DFT results

HF adsorbed on F-precovered Rh(111) with 11.9 F atoms per nm² (slab area 1.01 × 10⁻¹⁴ cm² per cell) was studied in r2SCAN+rVV10//rev-vdW-DF2 (remark: the same calculation in rev-vdW-DF2 missed its lab check on clean surfaces; an adsorbed state may be short-lived; the slab's lower magnetic state isn't used; it binds differently on the clean surface), where its E_ads − E_ads(clean surface), positive if weaker equals -0.57 eV.
CH₃CHOH adsorbed on CO-precovered Ru(0001) with 9.8 CO per nm² (slab area 1.02 × 10⁻¹⁴ cm² per cell) was studied in optB88-vdW//rev-vdW-DF2 (remark: the same calculation in rev-vdW-DF2 missed its lab check on clean surfaces; includes a transfer of charge that depends on the cell, and is probably overstated; it binds differently on the clean surface), where its E_ads − E_ads(clean surface), positive if weaker equals 0.00 eV.